Simulation summary

compound, space group, case, theory, remark, result
MgIn2Se2S2, R-3m, electrons, r2SCAN+SOC, -, Seebeck coefficient at 600 K (doping 1e+18 per cm³) -363 μV/K; Seebeck coefficient at 600 K (doping 1e+19 per cm³) -178 μV/K; Seebeck coefficient at 600 K (doping 1e+20 per cm³) -57 μV/K
ordered SrSe0.25S0.75, P4/mmm, CB electrons, r2SCAN+SOC, -, Seebeck coefficient at 600 K (doping 1e+18 per cm³) -585 μV/K; Seebeck coefficient at 600 K (doping 1e+19 per cm³) -388 μV/K; Seebeck coefficient at 600 K (doping 1e+20 per cm³) -198 μV/K; Seebeck coefficient at 600 K (doping 1e+21 per cm³) -57 μV/K
SrRh2B2, Fddd, electrons, r2SCAN+SOC, "The undoped crystal's own electrons and holes change the coefficient by 10 μV/K or more up to 10²¹ per cm³ at 300 K, up to 10²¹ at 600 K and up to 10²¹ at 900 K, and the second set's often at heavier doping and lower temperature too. Those values, of which some even have their sign reversed, hang on the overlap, and on giving electrons and holes the same relaxation time. r2SCAN can close a real gap. HSE06 gives these bands no gap", Seebeck coefficient at 600 K (doping 1e+18 per cm³) 21 μV/K; Seebeck coefficient at 600 K (doping 1e+19 per cm³) 20 μV/K; Seebeck coefficient at 600 K (doping 1e+20 per cm³) 19 μV/K; Seebeck coefficient at 600 K (doping 1e+21 per cm³) 2 μV/K
BiSb3S6, P21/m, hole-type charge carriers, HSE06+SOC, -, Seebeck coefficient at 600 K (doping 1e+18 per cm³) 658 μV/K; Seebeck coefficient at 600 K (doping 1e+19 per cm³) 459 μV/K; Seebeck coefficient at 600 K (doping 1e+20 per cm³) 259 μV/K; Seebeck coefficient at 600 K (doping 1e+21 per cm³) 62 μV/K
CaZrO3, Cmcm, electrons, r2SCAN+SOC, -, Seebeck coefficient at 600 K (doping 1e+18 per cm³) -562 μV/K; Seebeck coefficient at 600 K (doping 1e+19 per cm³) -365 μV/K; Seebeck coefficient at 600 K (doping 1e+20 per cm³) -180 μV/K; Seebeck coefficient at 600 K (doping 1e+21 per cm³) -72 μV/K
K2Ni3S4, Fddd, electrons, r2SCAN+SOC, "The undoped crystal's own electrons and holes change the coefficient by 10 μV/K or more up to 10¹⁹ per cm³ at 900 K, and the second set's often at heavier doping and lower temperature too. Those values hang on the gap, and on giving electrons and holes the same relaxation time. r2SCAN usually makes a gap too narrow. HSE06 gives these bands a gap of 2.20 eV", Seebeck coefficient at 600 K (doping 1e+18 per cm³) -734 μV/K; Seebeck coefficient at 600 K (doping 1e+19 per cm³) -540 μV/K; Seebeck coefficient at 600 K (doping 1e+20 per cm³) -341 μV/K; Seebeck coefficient at 600 K (doping 1e+21 per cm³) -141 μV/K
Cu2GaAlTe4, I-42m, holes, r2SCAN+SOC, "The undoped crystal's own electrons and holes change the coefficient by 10 μV/K or more up to 10¹⁸ per cm³ at 600 K and up to 10¹⁹ at 900 K, and the second set's often at heavier doping and lower temperature too. Those values, of which some even have their sign reversed, hang on the gap, and on giving electrons and holes the same relaxation time. r2SCAN usually makes a gap too narrow. HSE06 gives these bands a gap of 0.88 eV", Seebeck coefficient at 600 K (doping 1e+18 per cm³) 184 μV/K; Seebeck coefficient at 600 K (doping 1e+19 per cm³) 344 μV/K; Seebeck coefficient at 600 K (doping 1e+20 per cm³) 177 μV/K; Seebeck coefficient at 600 K (doping 1e+21 per cm³) 73 μV/K
C7H2Ag2O6, C2/c, hole-type charge carriers, r2SCAN+SOC, -, Seebeck coefficient at 600 K (doping 1e+18 per cm³) 709 μV/K; Seebeck coefficient at 600 K (doping 1e+19 per cm³) 511 μV/K; Seebeck coefficient at 600 K (doping 1e+20 per cm³) 315 μV/K; Seebeck coefficient at 600 K (doping 1e+21 per cm³) 136 μV/K
YbB6 (ytterbium hexaboride), Pm-3m, CB electrons, r2SCAN+SOC, "The undoped crystal's own electrons and holes change the coefficient by 10 μV/K or more up to 10²¹ per cm³ at 300 K, up to 10²¹ at 600 K and up to 10²¹ at 900 K, and the second set's often at heavier doping and lower temperature too. Those values hang on the gap, and on giving electrons and holes the same relaxation time. r2SCAN usually makes a gap too narrow", Seebeck coefficient at 600 K (doping 1e+18 per cm³) -101 μV/K; Seebeck coefficient at 600 K (doping 1e+19 per cm³) -100 μV/K; Seebeck coefficient at 600 K (doping 1e+20 per cm³) -99 μV/K; Seebeck coefficient at 600 K (doping 1e+21 per cm³) -87 μV/K
rubidium platinum selenide RbPt2Se3, R-3m, CB electrons, r2SCAN+SOC, "The undoped crystal's own electrons and holes change the coefficient by 10 μV/K or more up to 10¹⁸ per cm³ at 900 K, and the second set's often at heavier doping and lower temperature too. Those values hang on the gap, and on giving electrons and holes the same relaxation time. r2SCAN usually makes a gap too narrow. HSE06 gives these bands a gap of 1.53 eV", Seebeck coefficient at 600 K (doping 1e+18 per cm³) -578 μV/K; Seebeck coefficient at 600 K (doping 1e+19 per cm³) -381 μV/K; Seebeck coefficient at 600 K (doping 1e+20 per cm³) -194 μV/K; Seebeck coefficient at 600 K (doping 1e+21 per cm³) -58 μV/K
beta-MgAgSb, P4/nmm, electrons, HSE06+SOC, -, Seebeck coefficient at 600 K (doping 1e+18 per cm³) 12 μV/K; Seebeck coefficient at 600 K (doping 1e+19 per cm³) 12 μV/K; Seebeck coefficient at 600 K (doping 1e+20 per cm³) 11 μV/K; Seebeck coefficient at 600 K (doping 1e+21 per cm³) -14 μV/K
ZnScGaO4, R3m, holes, r2SCAN+SOC, -, Seebeck coefficient at 600 K (doping 1e+18 per cm³) 746 μV/K; Seebeck coefficient at 600 K (doping 1e+19 per cm³) 548 μV/K; Seebeck coefficient at 600 K (doping 1e+20 per cm³) 350 μV/K; Seebeck coefficient at 600 K (doping 1e+21 per cm³) 159 μV/K